## LaGa₂Ge₂ [P3̄m1, No. 164]
r2SCAN results
remark: metallic, and in good metals electrons carry most of the heat
electronic thermal conductivity from the Wiedemann–Franz law at room temperature: 17 W/(m K)
K/μ: 2.20
speed of longitudinal sound waves: 4.20 km s⁻¹
speed of sound (transverse waves): 2.23 km s⁻¹
Debye-averaged speed of sound: 2.49 km s⁻¹
Debye temperature: 262 K
minimum lattice thermal conductivity κ_min: 0.60 W/(m K)